Calculations on tetragonal MoNbO5 in #129 with LDA yield a density of states within about 0.4 eV of the Fermi level of 0.311 states/eV per atom.